Simulation summary

| Compound | System | Method | Remark | Result |
|---|---|---|---|---|
| α-cristobalite SiO2(101) with 4.9 OCH3 per nm² | N atom (in NH2; bonded to 2 H, and to C of the surface; accepting an H bond from O, donating an H bond to O) of reacted NH3 (split into CH5N (with CH3 from the slab, with no bond to the surface) and H (on O)), coverage 0.61 per nm² | HSE06 ΔSCF on r2SCAN+rVV10 geometries | not checked against measurements; other products may be lower | ΔEB(N 1s) relative to N bound to 3 H in NH3(g) -1.10 eV |
| fluorinated monoclinic HfO2(-111) surface (18.3 F/nm²) | N atom (bonded to 2 C and Ta, and to Hf of the surface; N-C 1.49 Å, N-Ta 2.08 Å, N-surface Hf 2.36 Å) of intact adsorbed Ta(NMe2)5, coverage 0.76 per nm² | HSE06 ΔSCF on r2SCAN+rVV10 geometries | not checked against measurements; the surface is metastable, as it has a lower form; a bond of the surface opens | N 1s core-level shift referenced to N with 2 C neighbours and one Ta neighbour in Ta(NMe2)5 vapour, averaged over 5 such atoms 3.58 eV |